{"compound": "Co-doped Ru(0001) (one substitutional dopant, site 4.2 Å below the surface)", "method": "r2SCAN+rVV10 on rescaled rev-vdW-DF2 geometries", "remark": "the same calculation in rev-vdW-DF2 missed its lab check on pure metals; a lower magnetic state may have been missed", "substitution energy (Co taken from ferromagnetic solid Co, Ru returned to solid Ru) [eV]": 0.65}
{"compound": "Ni in place of one Si atom 2.5 Å below the Ni/Si-terminated NiSi(111) surface", "system": "axes b < a < c", "method": "rev-vdW-DF2", "remark": "this method missed its lab check on pure metals; a whole plane shifted sideways, so it may depend on the slab's size; metastable, as a structure with a displaced host atom lies lower", "substitution energy (Ni taken from ferromagnetic solid Ni, Si returned to solid Si) [eV]": 1.41, "segregation energy (from the like site 4.9 Å deep, negative if this site is favored) [eV]": -0.04}
{"compound": "Ta-doped Cu(100) (one substitutional dopant, site 5.4 Å below the surface)", "method": "rev-vdW-DF2", "remark": "this method missed its lab check on pure metals", "substitution energy (Ta taken from solid Ta, Cu returned to solid Cu) [eV]": 1.08}
{"compound": "Br in place of one Si atom 0.6 Å below the Si-terminated C54-TiSi2(111) surface", "system": "axes a < b < c, Br relaxes off the site", "method": "RPBE on rescaled rev-vdW-DF2 geometries", "remark": "the same calculation in rev-vdW-DF2 missed its lab check on pure metals; the clean surface is partly reconstructed", "substitution energy (Br taken from gaseous HBr minus ½ H2, Si returned to solid Si) [eV]": -0.32, "segregation energy (from the like site 4.4 Å deep, negative if this site is favored) [eV]": -3.15}
{"compound": "Al in place of one Rh atom in the top plane of the Rh(100) surface", "method": "BEEF-vdW on rescaled rev-vdW-DF2 geometries", "remark": "the same calculation in rev-vdW-DF2 missed its lab check on pure metals", "substitution energy (Al taken from solid Al, Rh returned to solid Rh) [eV]": -1.85, "segregation energy (from the like site 3.7 Å deep, negative if this site is favored) [eV]": -0.16}
{"compound": "substitutional Sb on one Si site 2.5 Å below the Si-terminated (112) surface of tetragonal MoSi2", "method": "r2SCAN+rVV10 on rescaled rev-vdW-DF2 geometries", "remark": "the same calculation in rev-vdW-DF2 missed its lab check on pure metals", "substitution energy (Sb taken from gaseous SbH3 minus 3/2 H2, Si returned to solid Si) [eV]": 0.81, "segregation energy (from the like site 4.4 Å deep, negative if this site is favored) [eV]": 0.33}
{"compound": "I in place of one Si atom in the top plane of the Co/Si-terminated CoSi(100) surface", "system": "I relaxes off the site", "method": "rev-vdW-DF2", "remark": "this method missed its lab check on pure metals; the clean slab may be magnetic", "substitution energy (I taken from gaseous HI minus ½ H2, Si returned to solid Si) [eV]": -0.41}
{"compound": "Si-terminated CoSi2(111) with one Co atom 3.8 Å below the surface replaced by Al", "method": "BEEF-vdW on rescaled rev-vdW-DF2 geometries", "remark": "the same calculation in rev-vdW-DF2 missed its lab check on pure metals; the thin clean slab is slightly more stable with its upper planes slid", "substitution energy (Al taken from solid Al, Co returned to ferromagnetic solid Co) [eV]": 2.33}
{"compound": "Rh-doped Ir(111) (one substitutional Rh in the topmost layer)", "method": "rev-vdW-DF2", "remark": "this method missed its lab check on pure metals", "substitution energy (Rh taken from solid Rh, Ir returned to solid Ir) [eV]": -0.13, "segregation energy (from the like site 4.4 Å deep, negative if this site is favored) [eV]": -0.04}
{"compound": "Si-terminated IrSi(011) with one Ir atom 3.5 Å below the surface replaced by Sn", "system": "axes b < a < c", "method": "RPBE on rescaled rev-vdW-DF2 geometries", "remark": "the same calculation in rev-vdW-DF2 missed its lab check on pure metals; a whole plane shifted sideways, so it may depend on the slab's size; metastable, as a structure with a displaced host atom lies lower", "substitution energy (Sn taken from solid α-Sn, Ir returned to solid Ir) [eV]": 2.15}
{"compound": "Al-terminated NiAl(100) with one Ni atom 4.3 Å below the surface replaced by Ge", "method": "rev-vdW-DF2", "remark": "this method missed its lab check on pure metals; the clean slab may be magnetic; run without spin, though it may be magnetic", "substitution energy (Ge taken from solid Ge, Ni returned to ferromagnetic solid Ni) [eV]": 2.54}
{"compound": "I_Si in RhSi(011) (MnP type, Si termination, depth 2.6 Å)", "system": "axes b < a < c", "method": "RPBE on rescaled rev-vdW-DF2 geometries", "remark": "the same calculation in rev-vdW-DF2 missed its lab check on pure metals", "substitution energy (I taken from gaseous HI minus ½ H2, Si returned to solid Si) [eV]": 3.98}
{"compound": "Zn-doped Mo(111) (one substitutional dopant, site 2.5 Å below the surface)", "method": "rev-vdW-DF2", "remark": "this method missed its lab check on pure metals", "substitution energy (Zn taken from solid Zn, Mo returned to solid Mo) [eV]": 0.95, "segregation energy (from the like site 5.2 Å deep, negative if this site is favored) [eV]": 0.02}
{"compound": "Cl substituting for one Ti atom at a depth of 3.8 Å in Si/Ti-terminated Ti5Si3(0001)", "method": "RPBE on rescaled rev-vdW-DF2 geometries", "remark": "the same calculation in rev-vdW-DF2 missed its lab check on pure metals", "substitution energy (Cl taken from gaseous HCl minus ½ H2, Ti returned to solid Ti) [eV]": 5.00}
{"compound": "H substituting for one Sc atom at a depth of 0.2 Å in Al/Sc-terminated Al3Sc(111)", "system": "H sits at the side of the vacancy, whose formation is included", "method": "r2SCAN+rVV10 on rescaled rev-vdW-DF2 geometries", "remark": "the same calculation in rev-vdW-DF2 missed its lab check on pure metals", "substitution energy (H taken from gaseous ½ H2, Sc returned to solid Sc) [eV]": 2.34, "segregation energy (from the like site 4.9 Å deep, negative if this site is favored) [eV]": -0.77}
{"compound": "Si-terminated NiSi2(111) slab with Cu substituted at one Si site 3.0 Å below the surface", "method": "rev-vdW-DF2", "remark": "this method missed its lab check on pure metals", "substitution energy (Cu taken from solid Cu, Si returned to solid Si) [eV]": -0.12, "segregation energy (from the like site 4.6 Å deep, negative if this site is favored) [eV]": 0.13}